tungsten [Im-3m, No. 229], free-standing wire, 0.44 nm across and running along [100],, 3 atoms per unit cell | r2SCAN meta-GGA (remark: not checked against measurements; magnetic here, unlike the bulk, perhaps spuriously) | E − E<sub>bulk</sub> per atom at 0 K 3.428 eV/atom | excess energy per unit nominal surface area at 0 K 3.77 J m-2
4H-silicon carbide [P6<sub>3</sub>mc, No. 186], complex of a substitutional B impurity at the C site and a substitutional B impurity at the C site, 4H polytype, charge -1, spin 1/2, on the quasi-cubic site of C and the quasi-cubic site of C, about Cs symmetry, nucleus: Si with 3 C at 1.88 to 1.91 Å and 1 B at 1.96 Å, 1.96 Å from the atom with the most spin, mean of 2 alike | HSE06 hybrid DFT (remark: the isotropic part lacks core polarization) | ²⁹Si a<sub>iso</sub> -56.7 MHz | A<sub>dip</sub>(²⁹Si) (A∥ = A<sub>iso</sub> + 2A_dip) -12.1 MHz
H-covered Si(001)-2×1, with one Ge atom just under the site, reaction Si3H8(g) + H* → SiH3* + Si2H6(g) (exchange with a surface group; the molecule's Si atom gives one of its own H atoms to the leaving group, and takes the surface's) at a surface Si atom, 2.36 nm² cell | ωB97M-V//r²SCAN+rVV10 with a CCSD(T) cluster correction (remark: not checked against measurements; a higher saddle may lie on the way; a lower path may exist) | activation barrier relative to the adsorbed state 2.06 eV | transition state energy with respect to the isolated reactants 1.46 eV | backward barrier from the adsorbed products 2.14 eV | overall activation energy, largest rise from any state to a later one, with desorption included 2.06 eV
beta-Si<sub>3</sub>N<sub>4</sub> (0001) surface, 6.0 NH<sub>2</sub>/nm² + 6.0 NH/nm², reaction N-Ta(NMe2)4* + NH3 → N-Ta(NH2)(NMe2)3* + HNMe2 (co-reactant's ligand exchange; following N-H* + Ta(NMe2)5 → N-Ta(NMe2)4* + HNMe2; the grafted Ta is bonded to one NH of the surface), periodic surface cell, 1.50 nm² | rev-vdW-DF2//r²SCAN+rVV10 (remark: r2SCAN+rVV10 missed its lab check on barriers) | activation barrier relative to the adsorbed state 0.91 eV | transition state energy with respect to the isolated reactants 0.62 eV | backward barrier from the adsorbed products 0.76 eV | overall activation energy, largest rise from any state to a later one, with desorption included 0.91 eV
an isolated pair of neutral B and Se atoms, lowest electronic state found, relative to the separate atoms | scalar-relativistic PBE0 (remark: not checked against measurements) | interaction energy ΔE<sub>int</sub> at 0.35 Å 1016.6 eV | interaction energy ΔE<sub>int</sub> at 0.4 Å 726.3 eV | interaction energy ΔE<sub>int</sub> at 0.45 Å 521.8 eV | interaction energy ΔE<sub>int</sub> at 0.5 Å 380.9 eV | interaction energy ΔE<sub>int</sub> at 0.6 Å 214.9 eV | interaction energy ΔE<sub>int</sub> at 0.7 Å 129.8 eV
0°-aligned WSe<sub>2</sub> homobilayer with a lateral offset midway between those of AbA BcB and AbA CaC stacking, 0.5 GPa pressure applied perpendicular to the layers, first letter is the lowest site, anion sites in capitals | HSE06-D3(BJ) on r²SCAN+rVV10 geometries (remark: not checked against measurements; sensitive to the layer spacing, which this method didn't relax) | H − H(AbA BcB) 31.80 meV per unit cell
the gas-phase dissociative ionization e⁻ + BH2(vinyl) → BH2⁺ + C2H3 + 2 e⁻ | PBE0-D3(BJ)//ωB97X-D3(BJ) (remark: not checked against measurements) | 0 K thermochemical limit for the reaction 13.34 eV
reaction Ti(CH3CH(CH3)O)2(NH3)* → Ti(CH3CH(CH3)O)(NH3)* + CH3CH(CH3)O* on N/Ti-terminated TiN(100) | r²SCAN+rVV10//rev-vdW-DF2 (remark: this method puts whole depositions too far uphill) | Δ<sub>r</sub>E for separately adsorbed species 1.49 eV
the aqueous cleavage of the Si-O bond of Si(OH)3-OAl(OH)2(H2O) (a cluster model of a silicate of Al) by acid hydrolysis with H3O⁺, 3 further explicit waters, etchant at 1 mol/L, associative path | ωB97M-V/C-PCM//B3LYP-D4 (remark: this method missed its lab check; includes the metal's uptake of water; the metal may hold too few waters; forms with a further bridge, which can be much lower, were left out) | G(reactant complex) − G(separated reactants) at 25 °C -17.2 kJ/mol | ΔG for forming the first intermediate, an adduct, from the separate reactants at 25 °C 47.7 kJ/mol | Gibbs free energy of the second transition state (H transfer) relative to the separated reactants at 25 °C 61.7 kJ/mol | relative free energy at 25 °C of the adduct formed as the second intermediate, with the sum of the isolated reactants set to zero 51.1 kJ/mol | relative Gibbs energy of TS3 (Si-O scission, 25 °C, separated reactants = 0) 48.5 kJ/mol | Gibbs free energy of the product complex relative to the separated reactants at 25 °C 6.3 kJ/mol
non-crystalline SiCN hydrogenated to 39 at.% H (cell formula Si<sub>36</sub>N<sub>22</sub>C<sub>28</sub>H<sub>54</sub>), reaction Si-N + HBr → Si-Br + H-N of one molecule with one Si-N bond, one representative bond, length 1.77 Å, reacting Si center with 1 N and 3 C neighbors, departing N with 3 Si at 113° and 119° relative to the bond | PBE0-D3(BJ) on r²SCAN+rVV10 geometries (remark: the glass is a bond-switching model) | theoretical zone-centre energy gap of the cell prior to the molecule's arrival 5.49 eV | theoretical HOMO–LUMO gap of the product cell at Γ 5.15 eV
Pd(111) with one top-layer Pd atom replaced by Ge | BEEF-vdW on rescaled rev-vdW-DF2 geometries (remark: the same calculation in rev-vdW-DF2 missed its lab check on pure metals) | reaction energy ΔE for host + Ge(s) → Ge-substituted host + Pd(s) -1.95 eV | solute segregation energy (zero at the corresponding site 4.5 Å deep, negative where this site is more stable) -0.31 eV
InGaZnO<sub>4</sub> quenched into the amorphous state at 270 K ps⁻¹, Ga atom (with a share of the trapped electrons; neighbours O at 1.84, 1.88 and 1.97 Å; nearest metal Zn at 2.52 Å; 1.47 Å from the defect) at an O vacancy (charge 0; the missing O was bonded to 1 Ga and 2 Zn; nearest metals Ga at 1.5 Å, Zn at 1.7 Å, Zn at 1.9 Å, Ga at 2.7 Å and Ga at 2.7 Å) | r²SCAN ΔSCF (remark: not checked against measurements; a learned potential made the glass; includes a lasting rearrangement of the glass) | Ga 2p core-level shift (CLS) from the mean Ga binding energy in the pristine film -0.19 eV